DFT results

cubic WSBr [F-43m] was studied in GGA-PBE, where its Hill-averaged Poisson ratio equals 0.246, its polycrystalline longitudinal sound velocity equals 3.689 km s⁻¹, its isotropic aggregate V_S equals 2.142 km s⁻¹ and its Debye temperature Θ_D from the average sound velocity equals 255.8 K. Within GGA-PBE, Li [Fm-3m] is found to have a Hill-averaged Poisson ratio of 0.320. In experiments on Li (Im-3m), the Poisson's ratio is 0.3734 (298 K, quasi-isotropic).